DFT results

Task: estimate the r2SCAN + SOC result for KCeON in R3m.
Answer: valence spin splitting 44 meV, valence spin splitting coefficient α 0.28 eV Å and conduction spin splitting 3 meV

Q: What does r2SCAN + SOC give for AcAg(SeO3)2 in R-3?
A: The valence spin splitting is 0.00 meV, the valence spin splitting coefficient α is 0.00 eV Å, the conduction spin splitting is 0.00 meV and the conduction spin splitting coefficient α is 0.00 eV Å.

Task: estimate the r2SCAN + SOC result for In₂Rb₂As₂O₇ in P3̄m1, #164.
Answer: valence spin splitting 0.00 meV, valence spin splitting coefficient α 0.00 eV Å, conduction spin splitting 0.00 meV and conduction spin splitting coefficient α 0.00 eV Å

Q: What does r2SCAN + SOC give for Y₁₁Lu₅O₂₄ in P1, #1?
A: The valence spin splitting is 43 meV, the valence spin splitting coefficient α is 0.16 eV Å and the conduction spin splitting is 0.00 meV.

Task: estimate the r2SCAN + SOC result for K3YSc2S6 in C2/m.
Answer: valence spin splitting 0.00 meV, valence spin splitting coefficient α 0.00 eV Å, conduction spin splitting 0.00 meV and conduction spin splitting coefficient α 0.00 eV Å

Task: estimate the r2SCAN + SOC result for Ta₃AgBa₄O₁₂ in Im3̄m, #229.
Answer: valence spin splitting 0.00 meV, valence spin splitting coefficient α 0.00 eV Å, conduction split off energy 0.30 eV, conduction spin splitting 0.00 meV and conduction spin splitting coefficient α 0.00 eV Å

Task: estimate the r2SCAN + SOC result for CdCa₂SrF₈ in Pmmm, #47.
Answer: valence spin splitting 0.00 meV, valence spin splitting coefficient α 0.00 eV Å, conduction spin splitting 0.00 meV and conduction spin splitting coefficient α 0.00 eV Å

Task: estimate the r2SCAN + SOC result for SnK₄SiS₆ in P1, #1.
Answer: valence spin splitting 14 meV and conduction spin splitting 0.00 meV

Task: estimate the r2SCAN + SOC result for NH₄Li(NH₃)₄PNH₂S₃·NH₃ in P1̄, #2.
Answer: valence spin splitting 0.00 meV, valence spin splitting coefficient α 0.00 eV Å, conduction spin splitting 0.00 meV and conduction spin splitting coefficient α 0.00 eV Å

Task: estimate the r2SCAN + SOC result for CeLi₈O₆ in R3̄, #148.
Answer: valence spin splitting 0.00 meV, valence spin splitting coefficient α 0.00 eV Å, conduction spin splitting 0.00 meV and conduction spin splitting coefficient α 0.00 eV Å

Task: estimate the r2SCAN + SOC result for tin(II) orthophosphate in C2/c, #15.
Answer: valence spin splitting 0.00 meV, valence spin splitting coefficient α 0.00 eV Å, conduction spin splitting 0.00 meV and conduction spin splitting coefficient α 0.00 eV Å

Task: estimate the r2SCAN + SOC result for SnZnP₂O₇ in P1̄, #2.
Answer: valence spin splitting 0.00 meV, valence spin splitting coefficient α 0.00 eV Å, conduction spin splitting 0.00 meV and conduction spin splitting coefficient α 0.00 eV Å

Q: What does r2SCAN + SOC give for Sc₃SbO₇ in C222₁, #20?
A: The valence spin splitting is 0.00 meV and the conduction spin splitting is 0.00 meV.

Q: What does r2SCAN + SOC give for Cd₃CaO₄ in Pm3̄m, #221?
A: The valence spin splitting is 0.00 meV, the valence spin splitting coefficient α is 0.00 eV Å, the conduction spin splitting is 0.00 meV and the conduction spin splitting coefficient α is 0.00 eV Å.

Task: estimate the r2SCAN + SOC result for Ba2PdH4 in Pnma.
Answer: valence spin splitting 0.00 meV, valence spin splitting coefficient α 0.00 eV Å, conduction spin splitting 0.00 meV and conduction spin splitting coefficient α 0.00 eV Å

Task: estimate the r2SCAN + SOC result for KTl4F5 in I4/m.
Answer: valence spin splitting 0.00 meV, valence spin splitting coefficient α 0.00 eV Å, conduction spin splitting 0.00 meV and conduction spin splitting coefficient α 0.00 eV Å

Q: What does r2SCAN + SOC give for cesium indium pyrophosphate in P2₁/c, #14?
A: The valence spin splitting is 0.00 meV, the valence spin splitting coefficient α is 0.00 eV Å, the conduction spin splitting is 0.00 meV and the conduction spin splitting coefficient α is 0.00 eV Å.

Task: estimate the r2SCAN + SOC result for C₁₀H₁₉N₂O₅P in P1̄, #2.
Answer: valence spin splitting 0.00 meV, valence spin splitting coefficient α 0.00 eV Å, conduction spin splitting 0.00 meV and conduction spin splitting coefficient α 0.00 eV Å

Q: What does r2SCAN + SOC give for Pb₂Zn₃P₂O₁₄Te₂ in P2₁/c, #14?
A: The valence spin splitting is 0.00 meV, the valence spin splitting coefficient α is 0.00 eV Å, the conduction spin splitting is 0.00 meV and the conduction spin splitting coefficient α is 0.00 eV Å.

Q: What does r2SCAN + SOC give for WAcO₄F in C2/m, #12?
A: The valence spin splitting is 0.00 meV, the valence spin splitting coefficient α is 0.00 eV Å, the conduction spin splitting is 0.00 meV and the conduction spin splitting coefficient α is 0.00 eV Å.

Q: What does r2SCAN + SOC give for C₄H₄O₃N₂ in P1̄, #2?
A: The valence spin splitting is 0.00 meV, the valence spin splitting coefficient α is 0.00 eV Å, the conduction spin splitting is 0.00 meV and the conduction spin splitting coefficient α is 0.00 eV Å.

Q: What does r2SCAN + SOC give for SrRb₂P₄O₁₂ in I4̄, #82?
A: The valence spin splitting is 13 meV and the conduction spin splitting is 0.00 meV.

Task: estimate the r2SCAN + SOC result for NaLiGeBr4 in Imma.
Answer: valence spin splitting 0.00 meV, valence spin splitting coefficient α 0.00 eV Å, conduction spin splitting 0.00 meV and conduction spin splitting coefficient α 0.00 eV Å

Task: estimate the r2SCAN + SOC result for LiHgI3 in Cmc21.
Answer: valence spin splitting 0.00 meV, valence spin splitting coefficient α 0.09 eV Å, conduction spin splitting 0.00 meV and conduction spin splitting coefficient α 0.08 eV Å